DFT results

ZrTeSe4 [C2/m], +3% biaxial strain in the (100) plane, other dimensions held / r²SCAN+D3(BJ) / harmonic average of the effective mass of holes over crystal directions: 0.183 mₑ / strain energy per atom: 17.92 meV atom⁻¹ / mean in-plane stress σ_∥ (positive = tensile): 3.415 GPa
BeGa2Te4 [I-4], +2% biaxial strain in the (001) plane, other dimensions held / GLLB-SC / harmonic average of the effective mass of holes over crystal directions: 0.278 mₑ
Se [C2/c] / r²SCAN+D3(BJ) (remark: doubtful: it relaxed to a cell whose proportions differ from the given one's by over 8%) / harmonic average of the effective mass of holes over crystal directions: 0.507 mₑ; vs observed: Se (trigonal, P3121): hole mass 1.4 m_e (density-of-states)
Na2AgCoCl6 [P-3m1] / WC / harmonic average of the effective mass of holes over crystal directions: 2.486 mₑ
scheelite-type BaMoO4, +3% uniaxial strain along [100], other dimensions held / HSE06 (remark: doubtful) / harmonic average of the effective mass of holes over crystal directions: 3.478 mₑ
KAsSe3 [Immm] / r2SCAN (remark: doubtful) / harmonic average of the effective mass of holes over crystal directions: 0.701 mₑ
C4H4GaI3N2 [P-1], -0.8% biaxial strain in the (001) plane / rVV10 (remark: doubtful) / harmonic average of the effective mass of holes over crystal directions: 1.721 mₑ
Li5PSe [P4/mmm] / LDA / harmonic average of the effective mass of holes over crystal directions: 0.440 mₑ